Simulation summary

Formula, Symmetry, Case, Method, Remark, Result, experimental value
"a-InGaZnO4 (low density, 5.53 g/cc)", -, "O atom (bonded to 1 In and 2 Ga; 3.73 Å from the defect) at interstitial H (charge -1; as H on metal; nearest metals Zn at 1.6 Å, Zn at 1.7 Å, Zn at 2.9 Å, Zn at 3.1 Å and In at 3.3 Å)", r2SCAN meta-GGA, "not checked against measurements; a learned potential made the glass; usually not the lowest form at this charge; without the cell's charged background, about 0.2 eV higher per unit of positive charge; with the core hole its sign may differ", initial-state O 1s binding-energy shift (relative to its element's mean in the defect-free film) 0.25 eV; initial-state O 1s binding-energy shift (relative to the same atom without the defect) -0.05 eV, -
"F2 on H-covered Ru(0001) (θ_H = 1 ML, fcc hollows)", -, "coverage 0.99 per nm², reacted: split into HF (with H from the surface, unbound) and F (on Ru), 1 F-F bond opened", vdW-DF2, not checked against measurements, reactive adsorption energy from the gas (negative if exothermic) -5.50 eV, -
amorphous Ga2O3, -, O atom (of those within 4 Å) whose 1s level changes most at an O vacancy holding one H (charge +1), r²SCAN ΔSCF, "not checked against measurements; a learned potential made the glass; without the cell's charged background, about 0.2 eV higher per unit of positive charge; some sites include a lasting rearrangement of the glass", "core-level O 1s binding-energy shift (relative to its element's mean in the defect-free film, mean over 12 sites) 0.38 eV; core-level O 1s binding-energy shift (relative to its element's mean in the defect-free film, lowest of 12 sites) -1.04 eV; core-level O 1s binding-energy shift (relative to its element's mean in the defect-free film, highest of 12 sites) 1.18 eV", -
fluorinated (-111) face of monoclinic-phase HfO2 carrying 18.3 fluorine atoms per square nanometer, -, surface Hf atom (bonded to 5 F and 3 O; 1.8 Å below the surface's top heavy atom; one of 3 alike), HSE06 ΔSCF on r²SCAN+rVV10 geometries, "its lab check passed, but had no case like this; the surface is metastable, as it has a lower form; its calibration, in a metal, may not carry over; less sure for a transition metal in a compound", "core-level Hf 4f7/2 binding energy (from the vacuum level, calibrated to one measured line) 24.70 eV", -
TaSi2, P6222, "randomly placed interstitial O atoms, 12.2 per 100 lattice sites", DFT (PBEsol), the interstitials may not be on their most stable site, "root-mean-square displacement of the atoms from their lattice sites 0.24 Å; largest principal strain against the perfect crystal at equal volume (in any cell, uncertain by up to 2 points) 1.0 %; mean number of Si neighbors of an interstitial 2; mean number of Ta neighbors of an interstitial 1", -
RuAl(110)-supported Ru_2 cluster (bare support), -, "lowest form found, unreacted with the surface", DFT (PBEsol), the same calculation in r2SCAN+rVV10 missed its lab check, binding energy per atom against isolated adatoms (positive if bound) 0.16 eV; energy to detach one atom as an isolated adatom 0.31 eV; energy per atom relative to the bulk metal 1.49 eV; binding energy per atom against free atoms (positive if bound) 6.28 eV, -
reaction MoHCp(CO)* → MoH(Cp)* + CO* on Mo(110), -, -, r²SCAN+rVV10//rev-vdW-DF2, this method puts whole depositions too far uphill, reaction energy (each species adsorbed separately) 0.66 eV, -
[Fe(C2H3O3)(H2O)4]2+ (solvent: water), -, "octahedral, sextet, ligand bound by 1 alcohol O and 1 carboxyl O, protonated at carboxyl O; ligand, in any protonation state: glycolate", ωB97M-V/SMD//B3LYP-D4 with no outer waters, -, Wiberg bond order from Fe to the ligand's alcohol O 0.70; Wiberg bond order from Fe to the ligand's carboxyl O 0.20; lowest Wiberg bond order from Fe to water 0.19; highest Wiberg bond order from Fe to water 0.23, -
diamond cubic Si, Fd-3m, "Ni on Si's site, in its lowest form at each charge", r2SCAN meta-GGA, the spin is unsure, transition level above valence band (0/-1) 0.49 eV; pressure coefficient of the transition level's height above the valence band (0/-1) 1 meV/GPa; pressure coefficient of the transition level's depth below the conduction band (0/-1) -19 meV/GPa, "Si (Fd-3m): defect level above the valence band 0.33 eV (single crystal, for Ni, acceptor)"
α-cristobalite SiO2(101) slab terminated by single silanols at a coverage of 4.9 nm⁻², -, "reaction O-H* + Ru(EtCp)2 → O-Ru(EtCp)* + EtCpH (Ru(EtCp)2 = bis(ethylcyclopentadienyl)ruthenium) at a full inhibitor layer of (dimethylamino)trimethylsilane (bound by SiMe3(NMe2) + H* → SiC3H9* + C2H7N; 2.5 per nm²), less one molecule per cell,, 1.63 nm² cell", ωB97M-V//r²SCAN+rVV10, not checked against measurements, reaction energy (from the separated reactants to the adsorbed products) 0.85 eV, -
pristine W(110), -, "reaction Mo(PhEt)2 → C16H19Mo* + H* (by C-H scission; Mo(PhEt)2 = bis(ethylbenzene)molybdenum) at a full inhibitor layer of aniline (bound by aniline → C6H6N* + ½ H2; 2.0 per nm²), less one molecule per cell,, 1.48 nm² cell", r²SCAN+rVV10, not checked against measurements, activation barrier (from the adsorbed state) 0.34 eV, -
the gas-phase reaction [LiF]2 → 2 LiF, -, -, PBE0-D3(BJ), -, dissociation enthalpy at 298 K 252.4 kJ/mol; reaction entropy at 298 K and 1 bar 140 J/(mol K), -
the gas-phase dissociative ionization e⁻ + SiO(OH) → SiO + OH⁺ + 2 e⁻, -, -, B2GP-PLYP-D3(BJ)//ωB97X-D3(BJ), not checked against measurements, thermochemical threshold energy at 0 K 15.53 eV, -
"Ni_Co in CoSi2(110) (Co/Si-terminated, site depth 1.9 Å)", -, -, BEEF-vdW on rescaled rev-vdW-DF2 geometries, the same calculation in rev-vdW-DF2 missed its lab check on pure metals, "substitution energy (Ni taken from ferromagnetic solid Ni, Co returned to ferromagnetic solid Co) 0.01 eV; segregation energy (from the like site 3.8 Å deep, negative if this site is favored) -0.04 eV", -
"CF2 on Si0.5Ge0.5(100) whose Si–Ge dimers carry OH on Si and H on Ge, alternating sides along the row", -, "coverage 0.82 per nm², intact", r²SCAN+rVV10, "not checked against measurements; one random arrangement of the alloy; at best metastable, as a reacted form is lower in r2SCAN+rVV10", adsorption energy (negative if bound) -0.56 eV, -
bare monoclinic ZrO2(-111), -, "surface Zr atom (bonded to 6 O, and to I of the adsorbate; 1.3 Å below the adsorbate-free surface's top heavy atom; one of 3 alike) beside reacted SiH2I2 (split into H2ISi (on O and Zr) and I (on Zr)), coverage 0.75 per nm²", PBEsol ΔSCF on r²SCAN+rVV10 geometries, "its lab check passed, but had no case like this; other products may be lower; less sure for a transition metal in a compound", core-level Zr 3d5/2 binding-energy shift (relative to the substrate's own line) -0.05 eV, -
aqueous complexation reaction [Bi(H2O)8]3+ + C3H4N2 = [Bi(C3H4N2)(H2O)7]3+ + H2O, -, "ligand, in any protonation state: pyrazole", ωB97M-V/C-PCM//B3LYP-D4 with no outer waters, the same calculation in ωB97M-V/SMD missed its lab check, log10 of the binding constant at 25 °C 2.7, -
tetragonal MoSi2, I4/mmm, "1/2[1-11](110) slip, between atomic planes 2.26 Å apart", r2SCAN meta-GGA, not checked against measurements, unstable stacking fault energy (also relaxed sideways) 2238 mJ/m²; fraction of the slip at the energy's maximum (also relaxed sideways) 0.72, -
an adlayer of atomic C on Si-terminated C54-TiSi2(111), -, 1.36 nm² cell, rev-vdW-DF2, the surface itself rearranges; at best metastable in rev-vdW-DF2; lies above a mixture of thinner and denser layers in rev-vdW-DF2, work function (11.0 per nm²) 4.91 eV; mean Bader charge per adsorbate (11.0 per nm²) -2.20 e, -
"free-standing Hf0.5Zr0.5O2 slab (parent phase: polar orthorhombic Pca21, orientation: (011), cation layers: 8)", -, "polar axis c, Hf and Zr in alternate planes, with 3 × (O replaced by NH) on each face per 37 Å² cell", one-shot HSE06 on r²SCAN+rVV10 orbitals and geometries, not checked against measurements; it may have no barrier to the lower form; sensitive to the arrangement of H; only metastable; the k-mesh can miss a band edge, ionisation energy (polarization's positive face) 4.72 eV; ionisation energy (polarization's negative face) 5.48 eV; electron affinity (polarization's positive face) 0.74 eV; electron affinity (polarization's negative face) 1.50 eV; calculated band gap (counting any surface states) 3.98 eV, -
B19 WIr, -, -, r²SCAN+SOC + Boltzmann transport, the same calculation in r2SCAN missed its lab check, phonon-limited resistivity at 295 K (along a) 15.6 μΩ cm; phonon-limited resistivity at 295 K (along b) 12.9 μΩ cm; phonon-limited resistivity at 295 K (along c) 13.8 μΩ cm; phonon-limited resistivity at 295 K (averaged over directions) 14.0 μΩ cm, -
D023 Pd3In, -, -, r²SCAN + Boltzmann transport with electron-phonon scattering, this method missed its lab check, "phonon-limited resistivity at 295 K (along a) 8.34 μΩ cm; phonon-limited resistivity at 295 K (along c) 9.46 μΩ cm; phonon-limited resistivity at 295 K (from the conductivity's mean over directions) 8.68 μΩ cm; electron mean free path at 295 K, as ρλ over the phonon-limited resistivity 35.8 nm", -
Al2O3/SiO2 on a (001)-oriented silicon substrate, -, mean line of the regular Si atoms inside the Si in a stack, HSE06 ΔSCF, one small model of the interface, "core-level Si 2p binding energy (from the valence band maximum of Si, calibrated to one measured line) 99.16 eV", -
D03 Cu3Al, -, r2SCAN structure, LAK, the lattice has imaginary phonons at 295 K in one or more functionals, product ρλ of resistivity and mean free path (constant mean free path) 7.19 ×10⁻¹⁶ Ω m², -
clean (100) surface of MgO following HCl adsorption to a coverage of 2.8 molecules/nm², -, 1.41 nm² cell, rev-vdW-DF2//r²SCAN+rVV10, "a rebuilt layer, which a real surface needn't reach", shift of the vacuum level from the unmodified surface (against the potential deep in the slab) 1.54 eV, -
gaseous InMe2(iBu)⁻, -, "doublet, anion of: isobutyldimethylindium", ωB97X-D3(BJ), -, shortest In-C distance (center to ligand) 2.229 Å; longest In-C distance (center to ligand) 2.237 Å; smallest C-In-C angle 107 degrees; largest C-In-C angle 110 degrees, -
hydrogenated amorphous silicon-carbon alloy (a-SiC:H) with 42 at.% H (model composition Si40C44H60), -, "reaction Si-CH3 + HCl → Si-Cl + CH4 of one molecule with one Si-CH3 bond, at one 1.89 Å bond picked as typical, with the attacked Si bonded to 3 C and 1 Si, and the leaving C to 3 H and 1 Si at angles of 107°, 107° and 119° to the bond", PBE0-D3(BJ) on r²SCAN+rVV10 geometries, the glass is a bond-switching model; the highest of 2 saddles, calculated gap of the cell at Γ (at the transition state) 3.96 eV, -
wurtzite GaN, -, "Fe_{Ga}–V_{N}, charge 0, spin 2, about Cs symmetry, nucleus: Ga with 3 N at 1.94 Å, 3.08 Å from the atom with the most spin", DD-PBE0 on HSE06 geometries, -, quadrupole coupling eQVzz/h of ⁶⁹Ga 41.3 MHz; net spin on the atom (in its Voronoi cell) 0.015 electrons, -
"F⁻-assisted reaction Si(OH)3-OSiH3 + H2O (aq, Si-O cleavage, SiO2 cluster model)", -, "3 further explicit waters, etchant at 1 mol/L, associative path", LC-ωPBE-D3(BJ)/SMD//B3LYP-D4, this method missed its lab check, "Gibbs energy barrier at 25 °C (largest rise from the reactants or any minimum reached first) 73.7 kJ/mol; log10 of the Eyring rate per bond in s⁻¹ (25 °C, 1 mol/L of etchant) -0.1", -
fully OH-covered 4H-SiC(0001) with one OH on each top Si site, -, "reaction O-H* + HfCl4 → O-HfCl3* + HCl, 0.98 nm² cell, gas at 10 Pa", transition-state theory on r²SCAN+rVV10, not checked against measurements; on the hexagonally stacked one of this polytype's two terraces; with estimated vibrations, Arrhenius activation energy of desorption of the gaseous product (250 °C) 0.31 eV; log10 of the prefactor of desorption of the gaseous product in s⁻¹ (250 °C) 14.6; log10 of the rate constant of desorption of the gaseous product in s⁻¹ (250 °C) 11.7, -
h-BN, P63/mmc, "interstitial H next to interstitial H, at the measured lattice, charge 0, atom: N with 3 B at 1.45 Å, 2.4 Å from the defect", HSE06 ΔSCF on r²SCAN geometries, such values missed their lab check, core-level N 1s binding-energy shift (relative to the perfect crystal) -0.04 eV, -
nitrided SiO2 on the polar faces of 4H-SiC, -, C atom (bonded to 2 O at 1.37 to 1.39 Å and 2 Si at 1.90 to 1.92 Å; bonded to the added O; 0.5 Å into the 4H-SiC from the interface at the C face (000-1) of 4H-SiC) at interstitial O (charge 0; 0.5 Å into the 4H-SiC from the interface at the C face (000-1) of 4H-SiC) in a stack, PBEsol ΔSCF on HSE06 geometries, atoms' shifts narrowly missed their lab check; one small model of the interface; a lower structure may be missing, core-level C 1s binding-energy shift (relative to the same atom without the defect) 1.46 eV; initial-state part of the C 1s shift (relative to the same atom without the defect) 1.04 eV; final-state (screening) part of the C 1s shift (relative to the same atom without the defect) 0.42 eV, -